First-principles data

We ran r2SCAN on r2SCAN+rVV10 geometries on a surface Mo atom (bonded to H, O and 10 Mo; 1.1 Å below the adsorbate-free surface's top heavy atom; one of 2 alike) beside intact adsorbed trisilylamine on Mo(110), with half a layer of O in threefold hollows (2×1) (coverage 0.89 per nm²) (remark: at best metastable, as a reacted form is lower) and found that its Mo Bader charge (ground state) is 0.41 e and its net Bader charge of the core-ionized molybdenum atom, core-hole charge included is -0.03 e.